formula, symmetry, theory, magnetic moment [μB/atom]
LiBO2, "Pna21, no. 33", r²SCAN+rVV10, 0.00
NiGeO3, "R-3, no. 148", r²SCAN, 0.00
MnHg2I6, "P2/c, no. 13", r²SCAN+U+rVV10, 0.00
V2CN, "P63/mmc, no. 194", r²SCAN, 0.00
BeCsCl3, "Pnma, no. 62", r²SCAN+rVV10, 0.00
4H-SiC, "P63mc, no. 186", r²SCANh, 0.00
BeAu2Cs2As2, "C2/m, no. 12", r²SCAN, 0.00
Ir3NiSr2, "P63/mmc, no. 194", r²SCAN, 0.32
Cs3SbS2F4, "Cm, no. 8", r²SCAN+rVV10, 0.00
TaHfLaO6, "Cm, no. 8", GGA-PBE, 0.00
Sn3La5, "P63/mcm, no. 193", GGA-PBE, 0.07
BiLiNa2O4, "P2/c, no. 13", r²SCAN, 0.00